Computed values

[r²SCAN] hafnium on the gallium site with added hydrogen near the interface of a-Al2O3 on a-InGaZnO4, depth in a-InGaZnO4 = 3.8 Å, relative to interface 1 (remark: one site in one model; includes a wider rearrangement of the stack; not checked against measurements): passivation reaction energy referenced to H2 molecules, with the Fermi level at mid-gap of amorphous InGaZnO4 (negative = exothermic) = -1.66 eV